Computed values

Calculations on Mo-substituted Ru(0001) (one host atom replaced in the top layer) with rev-vdW-DF2 yield a Δz of Mo from the topmost clean-surface atoms (positive outward) of 0.02 Å, a Mo displacement from the ideal lattice site of 0.02 Å, a d_min(Mo–Ru) of 2.59 Å, a Mo Bader charge of 0.64 e and a maximum atomic displacement d_max in the host of 0.02 Å. With rev-vdW-DF2, we obtain for Mo in place of one N atom 2.1 Å below the TiN(100) surface (remark: metastable, as a structure with a displaced host atom lies over 1 eV lower) a Δz of Mo from the topmost clean-surface atoms (positive outward) of -2.46 Å, a Mo displacement from the ideal lattice site of 0.75 Å, a d_min(Mo–Ti) of 2.19 Å, a d_min(Mo–N) of 2.35 Å, a Mo Bader charge of -0.55 e and a maximum atomic displacement d_max in the host of 0.49 Å. Calculations on Mo in place of one Rh atom 0.8 Å below the Si-terminated MnP-type RhSi(011) surface (axes b < a < c) with rev-vdW-DF2 yield a Δz of Mo from the topmost clean-surface atoms (positive outward) of -0.75 Å, a Mo displacement from the ideal lattice site of 0.04 Å, a d_min(Mo–Si) of 2.44 Å, a d_min(Mo–Rh) of 2.82 Å, a Mo Bader charge of 0.28 e and a maximum atomic displacement d_max in the host of 0.15 Å. Calculations on Mo in place of one Zr atom 4.3 Å below the Si-terminated ZrSi2(021) surface (axes c < a < b) with rev-vdW-DF2 yield a Δz of Mo from the topmost clean-surface atoms (positive outward) of -4.41 Å, a Mo displacement from the ideal lattice site of 0.13 Å, a d_min(Mo–Si) of 2.64 Å, a Mo Bader charge of 0.33 e and a maximum atomic displacement d_max in the host of 0.15 Å.